| Formula | Symmetry | System | Theory | Remark | Ni-rich equilibrium activation enthalpy of diffusion via V_Ni, with its most stable site as the zero of energy [eV] | Q (V_Ni mechanism, equilibrium, Si-rich, from the most stable site) [eV] |
|---|---|---|---|---|---|---|
| NiSi₂ | Fm-3m | Rh impurity, rich limits from the elemental reference phases or the onset of spontaneous vacancy formation, neglecting secondary compound phases | PBEsol on r2SCAN geometries | the same calculation in r2SCAN missed its lab check; this route is in doubt | 7.23 | 4.84 |